We ran PET-MAD-S 1.6 (machine-learned potential) on magnesium metasilicate post-perovskite and found that its mean lattice thermal conductivity at 300 K is 17.30 W/(m K) and its mean lattice thermal conductivity at 300 K with a single isotope of each element is 17.59 W/(m K). In the lab, MgSiO3 (enstatite, Pbca) shows a thermal conductivity of 4.34 W/(m K) (293 K).

When CaAlF6 in Fm-3m (+0.75% uniaxial strain along [111]) is calculated with PBEsol, the volume is 16 Å³ per atom.

When SeTe2 in P1 is calculated with rVV10, the volume is 32 Å³ per atom.

When Sc2Ti4C3 in C2/m is calculated with PET-MAD-S 1.6 (machine-learned potential), the volume is 15 Å³ per atom.

When ScSbTe in P4/nmm is calculated with r2SCAN, the volume is 28 Å³ per atom.

When TiSnS2Te2 in P3m1 is calculated with LDA, the density of states within about 0.2 eV of the Fermi level is 0.391 states/eV per atom.

We ran r2SCAN on CuInSn in P4/nmm and found that its resistivity times mean free path, ρλ (along c) is 11.42 10⁻¹⁶ Ω m².

When HgInPSe in R3m is calculated with PBEsol, the volume is 27 Å³ per atom.

We ran SevenNet-0+D3(BJ) (machine-learned potential) on Zn2TiSnO6 in R3 (remark: without LO-TO splitting) and found that its highest zone-center phonon frequency is 648 cm⁻¹.

We ran r2SCAN on HfNi2As2 in P-3m1 and found that its lattice constant a is 3.935 Å, its lattice constant c is 5.897 Å, its density is 9.360 g/cm³ and its mean distance to the nearest neighbour is 2.390 Å.

We ran MACE-MPA-0 (machine-learned potential) on Nb3Ir2NiZnAl2 in Amm2 and found that its shear modulus (Hill average) is 73.36 GPa, its Young's modulus (Hill average) is 193.2 GPa, its Poisson's ratio (Hill average) is 0.317, its longitudinal speed of sound in a polycrystal is 5.203 km/s, its transverse speed of sound in a polycrystal is 2.693 km/s and its elastic Debye temperature is 361.2 K.

We ran WC on AuBiS2 in R-3m (+1.5% biaxial strain in the (0001) plane) (remark: without LO-TO splitting) and found that its highest zone-center phonon frequency is 387 cm⁻¹.